Computed values

At the r2SCAN+rVV10 level, ordered K₂.₅Na₀.₅OBr (Amm2) shows an avg. Bader charge (K) of 0.79 e, an avg. Bader charge (Na) of 0.82 e, an avg. Bader charge (O) of -1.54 e and an avg. Bader charge (Br) of -0.86 e. According to r2SCAN meta-GGA, Sc₃TiAl₄ (P4/mmm) has an avg. Bader charge (Sc) of 1.28 e, an avg. Bader charge (Ti) of 0.74 e and an avg. Bader charge (Al) of -1.15 e. At the r2SCAN meta-GGA level, Ca₂Ni₂Ge₂N (C2/m) shows an avg. Bader charge (Ca) of 1.40 e, an avg. Bader charge (Ni) of -0.10 e, an avg. Bader charge (Ge) of -0.57 e and an avg. Bader charge (N) of -1.47 e. According to r2SCAN meta-GGA, CsLiSO₄ (Pnma) has an avg. Bader charge (Cs) of 0.91 e, an avg. Bader charge (Li) of 0.91 e, an avg. Bader charge (S) of 4.10 e and an avg. Bader charge (O) of -1.48 e. According to r2SCAN meta-GGA, BaCaPdO3 (C2/m) has an avg. Bader charge (Ba) of 1.48 e, an avg. Bader charge (Ca) of 1.58 e, an avg. Bader charge (Pd) of 0.73 e and an avg. Bader charge (O) of -1.26 e. At the r2SCAN meta-GGA level, La₂GeO₂S₃ (Pnma) shows an avg. Bader charge (La) of 2.09 e, an avg. Bader charge (Ge) of 1.42 e, an avg. Bader charge (O) of -1.34 e and an avg. Bader charge (S) of -0.97 e. At the r2SCAN meta-GGA level, La₂Ir₃PdAs₄ (P4̄m2) shows an avg. Bader charge (La) of 1.62 e, an avg. Bader charge (Ir) of -0.77 e, an avg. Bader charge (Pd) of -0.30 e and an avg. Bader charge (As) of -0.16 e. At the r2SCAN meta-GGA level, Hf4V2In5 (P2/m) shows an avg. Bader charge (Hf) of 0.95 e, an avg. Bader charge (V) of -0.40 e and an avg. Bader charge (In) of -0.59 e. According to r2SCAN meta-GGA, Ta₃VRu₂ (P4/mmm) has an avg. Bader charge (Ta) of 0.72 e, an avg. Bader charge (V) of 0.36 e and an avg. Bader charge (Ru) of -1.26 e. According to r2SCAN+rVV10, La4GaSbN (Cmcm) has an avg. Bader charge (La) of 1.37 e, an avg. Bader charge (Ga) of -1.84 e, an avg. Bader charge (Sb) of -1.83 e and an avg. Bader charge (N) of -1.81 e. At the r2SCAN meta-GGA level, TiMoGe₄ (C2/m) shows an avg. Bader charge (Ti) of 1.29 e, an avg. Bader charge (Mo) of 0.35 e and an avg. Bader charge (Ge) of -0.41 e. At the r2SCAN meta-GGA level, W3CoB4 (Pmm2) shows an avg. Bader charge (W) of 0.85 e, an avg. Bader charge (Co) of 0.25 e and an avg. Bader charge (B) of -0.70 e. According to r2SCAN meta-GGA, Rb₃IrO₄ (I4/mmm) has an avg. Bader charge (Rb) of 0.86 e, an avg. Bader charge (Ir) of 1.61 e and an avg. Bader charge (O) of -1.05 e. According to r2SCAN meta-GGA, PdPt₂ (I4/mmm) has an avg. Bader charge (Pd) of 0.14 e and an avg. Bader charge (Pt) of -0.07 e. At the r2SCAN meta-GGA level, MgPd5Ga (P4/mmm) shows an avg. Bader charge (Mg) of 1.61 e, an avg. Bader charge (Pd) of -0.46 e and an avg. Bader charge (Ga) of 0.66 e. At the r2SCAN+rVV10 level, C₁₂H₁₂CoS (C2) shows an avg. Bader charge (Co) of 0.62 e, an avg. Bader charge (C) of -0.09 e, an avg. Bader charge (H) of 0.06 e and an avg. Bader charge (S) of -0.26 e. At the r2SCAN meta-GGA level, NiCu (R3̄m) shows an avg. Bader charge (Ni) of -0.01 e and an avg. Bader charge (Cu) of 0.01 e. At the r2SCAN meta-GGA level, Ca₈Pd₃Ag₂ (Cmmm) shows an avg. Bader charge (Ca) of 1.27 e, an avg. Bader charge (Pd) of -1.99 e and an avg. Bader charge (Ag) of -2.08 e. According to r2SCAN+rVV10, Ag₅MnTe₆ (C2/m) has an avg. Bader charge (Ag) of 0.20 e, an avg. Bader charge (Mn) of 0.92 e and an avg. Bader charge (Te) of -0.32 e. At the r2SCAN meta-GGA level, Na₂Tl(CO₃)(PO₄) (P2₁/m) shows an avg. Bader charge (Na) of 0.90 e, an avg. Bader charge (Tl) of 1.73 e, an avg. Bader charge (C) of 2.35 e, an avg. Bader charge (P) of 3.86 e and an avg. Bader charge (O) of -1.39 e. At the r2SCAN meta-GGA level, Ca₁₂MgZn₆ (Im3̄) shows an avg. Bader charge (Ca) of 1.19 e, an avg. Bader charge (Mg) of -3.24 e and an avg. Bader charge (Zn) of -1.85 e. According to r2SCAN+U+rVV10, ordered Cs₁.₅Rb₀.₅CoCl₄ (P3̄m1) has an avg. Bader charge (Cs) of 0.89 e, an avg. Bader charge (Rb) of 0.84 e, an avg. Bader charge (Co) of 1.22 e and an avg. Bader charge (Cl) of -0.74 e. At the r2SCAN+U level, Ba2YMn2F11 (P32) shows an avg. Bader charge (Ba) of 1.75 e, an avg. Bader charge (Y) of 2.39 e, an avg. Bader charge (Mn) of 1.63 e and an avg. Bader charge (F) of -0.83 e. According to r2SCAN+rVV10, CeCBr (C2/m) has an avg. Bader charge (Ce) of 1.78 e, an avg. Bader charge (C) of -1.09 e and an avg. Bader charge (Br) of -0.70 e.